Calculated properties

ScMo2Al4 [I4/mmm] by HSE -> D(E) averaged from about 0.2 eV below to about 0.2 eV above E$_F$ 0.339 states/eV per atom
Co$_4$NiIn$_5$ [P4/mmm] by MACE-MPA-0 (machine-learned potential) -> Voigt–Reuss–Hill shear modulus 53.86 GPa, modulus of elasticity (Hill average) 141.1 GPa, C11 162.9 GPa, C12 103.2 GPa, C13 103.7 GPa, C33 165.1 GPa
Sr2MgIn3Al4 [P-4m2] by GGA-PBEsol -> D(E) averaged from about 0.4 eV below to about 0.4 eV above E$_F$ 0.287 states/eV per atom
Sc2RhGa3 [P63/mmc], (10-10) surface, 13.6 Å film by optB88-vdW -> work function φ 3.69 eV